When neutral $\mathrm{Ga_{Mg}}$ in MgLaCuGa (F-43m, cubic) (32-atom cell, from the pure elements) is calculated with r²SCAN+SOC, the energy of formation is 0.23 eV. When the (11-20) surface of MgHg3ZnTe5 (R3m) (4.5 Å film) is calculated with HSE06, the IP is 5.69 eV. When NbNi$_{4}$P$_{2}$ (001) (P4$_{2}$/mnm, tetragonal) (7.0 Å film) is calculated with PBEsol, the WF is 4.80 eV. We ran r2SCAN on YScPd$_{2}$ (110) (P4/mmm, tetragonal) (7.1 Å film) and found that its WF is 3.38 eV. When Sc$_{2}$Cu$_{2}$Sn (100) (P4/mbm, tetragonal) (3.5 Å film) is calculated with LDA, the WF is 3.94 eV. We ran WC on a vanadium atom occupying a scandium lattice site in NiAs-type scandium monotelluride (1 in 24) and found that its DOS near E$_{F}$ (about ±0.4 eV) is 0.807 states/eV per atom, its spin polarization around the Fermi energy is 3.70 %, its total spin moment per cell is 2.936 Bohr magnetons and its maximum atom-resolved spin moment is 2.904 Bohr magnetons. When the (001) surface of MgSc3In (Cmcm) (7.0 Å film) is calculated with vdW-DF-cx (remark: doubtful: it includes the strain energy of another functional's geometry), the surface energy per unit area is 1.39 J/m2. When Fe$_{2}$O$_{3}$ (iron(III) oxide) (R-3c, rhombohedral) is calculated with GAM, the DOS near E$_{F}$ (about ±0.4 eV) is 0.896 states/eV per atom, the spin polarization around the Fermi energy is -27.63 % and the maximum atom-resolved spin moment is 3.066 Bohr magnetons. When Fe2O3 (α, R-3c) is measured, the ordered moment is 4.9 μB (for Fe, 4.2 K). We ran PBEsol on a neutral K vacancy (site 1 of 2) in K2TaNbO6 (Cm) (30-atom cell) (remark: doubtful) and found that its total spin moment per cell is 0.294 Bohr magnetons and its maximum atom-resolved spin moment is 0.021 Bohr magnetons. When CaPd$_{3}$Au (Imma, orthorhombic) is calculated with HSE06, the DOS near E$_{F}$ (about ±0.4 eV) is 0.338 states/eV per atom. We ran r2SCAN on neutral $\mathrm{v_{Ge}}$ (site 2 of 8) in Sn$_{3}$Ge$_{4}$ (Cm, monoclinic) (42-atom cell, Sn-rich) and found that its energy of formation is 1.71 eV. We ran vdW-DF-cx on Hf$_{2}$TaNbGe$_{2}$ (001) (Immm, orthorhombic) (22.0 Å film) (remark: doubtful: it includes the strain energy of another functional's geometry) and found that its surface energy per unit area is 2.10 J/m2. We ran r²SCAN+rVV10 on Ta3NbSn8 (P422) and found that its cell volume per atom is 22.1 A^3/atom. When half-Heusler HfPtPb (110) (4.5 Å film) is calculated with HISS, the calculated E$_{g}$ (direct) is 0.547 eV. We ran LDA on neutral $\mathrm{v_{In}}$ (site 2 of 4) in In$_{4}$AlP$_{2}$As$_{3}$ (P1, triclinic) (30-atom cell) (remark: doubtful: the moment doesn't fit the electron count, so bands are partly filled on this k-mesh) and found that its total spin moment per cell is 0.640 Bohr magnetons and its maximum atom-resolved spin moment is 0.414 Bohr magnetons. When Ti4VGe3 (I4/mcm) is calculated with r2SCAN, the cell volume per atom is 15.4 A^3/atom. We ran r²SCAN+rVV10 on Cd$_{3}$S$_{2}$Te (11-20) (P3m1, trigonal) (6.4 Å film) and found that its calculated E$_{g}$ (direct) is 1.955 eV. When A15 Mo3Ge (Pm-3n) is calculated with TPSS, the DOS near E$_{F}$ (about ±0.4 eV) is 0.502 states/eV per atom. When Bi substituting for In (site 1 of 2) in In3Te4 (R-3m) (1 in 12) is calculated with LDA, the DOS near E$_{F}$ (about ±0.4 eV) is 0.292 states/eV per atom. We ran r2SCAN on neutral $\mathrm{v_{Na}}$ in Na$_{2}$PbGeSe$_{4}$ (Cm, monoclinic) (32-atom cell) and found that its average outward displacement of the defect's nearest neighbors is -0.111 Å and its largest displacement magnitude among host-lattice atoms is 0.922 Å. We ran PBEsol on Ca$_{2}$AlGeAs (P2$_{1}$/m, monoclinic) and found that its lowest zone-center optical phonon frequency (negative if imaginary) is 71.16 cm-1. We ran r²SCAN0 on Sn substituting for P in Na3InP2O8 (C2/m) (1 in 8) and found that its calculated energy of the lowest unoccupied state relative to the highest occupied state is 3.869 eV, its total spin moment per cell is 1 Bohr magnetons and its maximum atom-resolved spin moment is 0.836 Bohr magnetons. When Co$_{3}$PdNi$_{2}$ (110) (P4/mmm, tetragonal) (7.1 Å film) is calculated with HSE06, the calculated band-gap energy is 0.00 eV. When LuFe$_{4}$Ge$_{2}$ (100) (P4$_{2}$/mnm, tetragonal) (10.5 Å film) is calculated with PBEsol, the WF is 4.59 eV.